With ωB97X-D3(BJ), we obtain for the gas-phase reaction MoO2(acac)2 + SiH3NHSiH3 → MoO(N(SiH3)2)(acac)2(OH) (second reactant: a molecular model of an imide bridge; surface modeled: silicon nitride; acac: acetylacetonate) a Hirshfeld charge on the Mo in the product of 0.98 e.